low-density a-InGaZnO4 (ρ = 5.24 g/cm³), Zn atom (bonded to 4 O at 1.96 to 2.01 Å), pristine, quenched model 7 by LAK on r²SCAN geometries (remark: such values missed their lab check; a learned potential made the glass; the sign means little, as η is near 1) → zinc-67 quadrupolar coupling C_Q 16.1 MHz